First-principles data

| Formula | Case | Method | Remark | Fermi level above the amorphous InGaZn4O7 VBM at which charge states 0 and -1 have equal formation energy [eV] |
|---|---|---|---|---|
| Zn on Hf's site near the interface of amorphous HfO2 on amorphous InGaZn4O7 | 1.0 Å into the amorphous HfO2 from interface 2, at a site bonded to 7 O | r2SCAN meta-GGA | one site in one model; a metastable level in HSE06; involves a charge at which the stack's own anions bond to each other; the same calculation in HSE06 missed its lab check | 1.06 |